{"formula": "HfRu4Pt", "sg": "F-43m", "case": "lattice fixed to that of HfCo4Pt", "xc": "LAK", "density of states N(E) averaged over approximately E_F ± 0.2 eV [states/eV per atom]": 1.113}
{"formula": "LaCoZn", "sg": "P-6m2", "case": "lattice fixed to that of LaIrZn", "xc": "HSE", "remark": "doubtful: the cells may be in different spin or electronic states, so their differences needn't come from the stated change", "density of states N(E) averaged over approximately E_F ± 0.2 eV [states/eV per atom]": 0.718}
{"formula": "Sr2IrAuC", "sg": "P4/mmm", "xc": "r²SCAN", "density of states N(E) averaged over approximately E_F ± 0.2 eV [states/eV per atom]": 0.325, "directionally averaged bare plasma frequency [eV]": 4.405, "in-plane Drude plasma frequency [eV]": 2.257, "Drude plasma frequency for light polarized along c [eV]": 6.929, "mean ρ_0 × λ over crystal directions [10⁻¹⁶ Ω m²]": 19.73, "product of resistivity and electron mean free path in the ab plane [10⁻¹⁶ Ω m²]": 65.06}
{"formula": "MgZrCuAg", "sg": "F-43m", "case": "lattice fixed to that of MgZrAuAg", "xc": "r²SCAN", "density of states N(E) averaged over approximately E_F ± 0.2 eV [states/eV per atom]": 0.493, "⟨v_F⟩ [10⁵ m/s]": 4.816}
{"formula": "Fe3Al2Si", "sg": "P-3m1", "xc": "DFT-LDA", "density of states N(E) averaged over approximately E_F ± 0.2 eV [states/eV per atom]": 0.889, "spin polarization around the Fermi energy [%]": -39.68, "maximum site-projected spin moment [μB]": 0.407}
{"formula": "YNi2Al3", "sg": "P6/mmm", "xc": "TPSS", "density of states N(E) averaged over approximately E_F ± 0.2 eV [states/eV per atom]": 0.518}
{"formula": "Au2SnSTe2", "sg": "P3m1", "xc": "r²SCAN", "density of states N(E) averaged over approximately E_F ± 0.2 eV [states/eV per atom]": 0.528}
{"formula": "ScZrRhCu", "sg": "F-43m", "case": "at a pressure of 6 GPa", "xc": "TM", "density of states N(E) averaged over approximately E_F ± 0.2 eV [states/eV per atom]": 0.723, "⟨v_F⟩ [10⁵ m/s]": 4.023}